When Pb2P3O10 [#8] is calculated with GGA-PBEsol, the formation energy from the elements is -2.0 eV/atom.
We ran MS0 on ScVSb [#139] and found that its formation energy from the elements is -0.6 eV/atom.
When Ta4Ir5Sb5 [#82] is calculated with MACE-MPA-0+D3(BJ) (machine-learned potential), the formation energy from the elements is -0.2 eV/atom.
We ran DFT-LDA on SnZnSSe [#160] and found that its formation energy from the elements is -0.4 eV/atom.
When Sb2Te3 [#11] is calculated with MACE-MPA-0+D3(BJ) (machine-learned potential) (remark: doubtful: it relaxed to a cell whose proportions differ from the given one's by over 8%), the formation energy from the elements is -0.1 eV/atom. Measurements on Sb2Te3 (rhombohedral, R-3m) find a formation enthalpy of -56.5 kJ/mol (298 K).
When Rh6PdPt [#65] is calculated with DFT-LDA (remark: doubtful: it includes the strain energy of another functional's geometry), the formation energy from the elements is 0.0 eV/atom.
When Ba5Bi2OTe [#123] is calculated with PBEsol+D3(BJ) (remark: doubtful: it includes the strain energy of another functional's geometry), the formation energy from the elements is -1.5 eV/atom.
We ran SCAN on PtSSe [#186] (remark: doubtful: it includes the strain energy of another functional's geometry) and found that its formation energy from the elements is -0.5 eV/atom.
We ran GGA-PBEsol on CaCrMnP2 [#119] and found that its formation energy from the elements is -0.8 eV/atom.
We ran WC on CuTa2O6 [P42/mnm] (remark: doubtful: it includes the strain energy of another functional's geometry) and found that its formation energy from the elements is -2.5 eV/atom.
We ran r²SCAN on Zr3SiAs [#63] and found that its formation energy from the elements is -0.9 eV/atom.
We ran HSE on ordered Cs1.5Na1.5As [#156] and found that its formation energy from the elements is -0.4 eV/atom.